{"compound": "Nb4WGe3", "space_group": "C2/c", "system": "neutral W vacancy, 32-atom cell", "method": "SOGGA", "density of states within about 0.4 eV of the Fermi level [states/eV per atom]": 0.607}
{"compound": "TiPdSi", "space_group": "Pnma", "system": "Pt substituting for Pd, 1 in 8", "method": "HSE", "substitution energy [eV]": -0.58}
{"compound": "TaPdTe5", "space_group": "Cmcm, #63", "method": "rev-vdW-DF2", "energy of formation [eV/atom]": -0.31}
{"compound": "Y2PdAs2(10-10) surface", "space_group": "P63mc, #186", "system": "11.0 Å film", "method": "r²SCAN", "surface energy [J/m2]": 1.55}
{"compound": "ordered Al0.75In0.25O", "space_group": "Amm2, #38", "method": "HSE", "hole mass (harmonic mean over directions) [m_e]": 0.914}
{"compound": "FeCoPt2(100) surface", "space_group": "I4/mmm, #139", "system": "9.4 Å film", "method": "GGA-PBEsol", "surface energy [J/m2]": 2.57}
{"compound": "ordered ZnS0.8Te0.2(100) surface", "space_group": "I-4, #82", "system": "8.7 Å film", "method": "r²SCAN", "electron affinity [eV]": 3.69}
{"compound": "Fr2MnCl4", "space_group": "I4/mmm, #139", "system": "selenium dopant on a chlorine site (SeCl) (next to 2 Mn), 1 in 16", "method": "r²SCAN", "remark": "doubtful: it includes the strain energy of another functional's geometry", "substitution energy [eV]": 3.24}
{"compound": "Ti2Rh(110) surface", "space_group": "I4/mmm, #139", "system": "10.7 Å film", "method": "GGA-PBEsol", "density of states within about 0.2 eV of the Fermi level [states/eV per atom]": 1.089}
{"compound": "Pt2CuZn", "space_group": "R-3m, #166", "method": "HSE", "density of states within about 0.4 eV of the Fermi level [states/eV per atom]": 0.376}
{"compound": "LaPtGe3", "space_group": "Fmm2, #42", "method": "SevenNet-l3i5 (machine-learned potential)", "volume [Å³/atom]": 20.7}
{"compound": "BaPdO3(11-20) surface", "space_group": "P63mc, #186", "system": "11.3 Å film", "method": "HSE", "mean distance to the nearest neighbour [Å]": 2.119, "distance between the film's outermost nuclei [Å]": 10.71, "shortest distance between two atoms [Å]": 1.954}
{"compound": "Mg5Ta3N8", "space_group": "R-3m, #166", "system": "neutral nitrogen vacancy (VN) (next to 3 Mg and 3 Ta), 32-atom cell, from the pure elements", "method": "GGA-PBEsol", "defect formation energy [eV]": 3.55}
{"compound": "potassium hexachlorotechnetate (K2TcCl6)", "system": "(111) slab, about 11 Å thick, with Rb for the outermost K", "method": "HSE", "density of states within about 0.2 eV of the Fermi level [states/eV per atom]": 0.710}
{"compound": "Pd2Ni6N(111) surface", "space_group": "Fm-3m, #225", "system": "16.9 Å film", "method": "r²SCAN", "density of states within about 0.2 eV of the Fermi level [states/eV per atom]": 1.261}
{"compound": "V2Pt9Ag", "space_group": "P4/mmm, #123", "method": "GGA-PBEsol", "density of states within about 0.4 eV of the Fermi level [states/eV per atom]": 0.975, "spin polarisation near the Fermi level [%]": 23.68, "largest spin moment on one atom [μB]": 0.519}